spinel Ni2GeO4, temperature: 600, mass of: Ge, mass: 180.9 | Boltzmann equation in r²SCAN+U, with Ge's mass set to 180.9 | mean fractional linewidth ⟨Γ/ω⟩ at T = 600 K from the phonon BTE (r2SCAN+U, one element assigned a different mass) 2.24 % | fraction of κL due to wave-like tunneling at 600 K from the r2SCAN+U Boltzmann transport equation with one element's atomic mass altered 3.98 % | proportion of heat-carrying phonon scattering caused by 4-phonon interactions at 600 K (Peierls-Boltzmann equation, r2SCAN with a Hubbard U correction, one element assigned a different mass) 6.8 % | phonon mean free path at 50% cumulative lattice thermal conductivity at 600 K (BTE, r2SCAN+U, one element's mass changed) 101.1 nm